HSE06-D3(BJ)//r2SCAN+rVV10 with a ωB97M-V cluster correction predicts that the etch step (*O)3SiCl + HCl(g) + H2O(g) → (*O)2SiCl2 + *OH + H2O(g) (HCl breaking the Si-O back bond, with H2O as the proton's relay) on amorphous SiO2 with 4.1 OH per nm² (at the Si that starts bonded to O at 1.60, O at 1.62, O at 1.64 and Cl at 2.04 Å, whose 1.64 Å bond breaks, 1.45 nm² cell) (remark: r2SCAN+rVV10 missed its lab check on barriers; one patch of a glass that a learned potential made; one site of one small amorphous model; the reference surface relaxed to a lower form; the surface is metastable, as it has a lower form) has an E_a (from the adsorbed state) of 1.19 eV, a barrier height relative to the separated reactants of 0.25 eV and a reverse activation energy relative to the adsorbed products of 1.84 eV.
r2SCAN+rVV10 gives the etch step (*Si)2SiCl2 + HCl(g) → (*Si)SiCl3 + *SiH (HCl breaking the Si-Si back bond; once the site has reacted with 1 HCl) on Si(100)-(2×1):Cl with one Cl on each dimer atom (1.18 nm² cell) (remark: this method missed its lab check on barriers; includes the strain of a crowded layer) an E_a from the adsorbed state of 1.71 eV, a TS energy relative to separated reactants of 1.51 eV, a barrier height for the reverse reaction of 2.14 eV and an overall energy barrier (largest energy rise from any state to any later state) of 1.71 eV.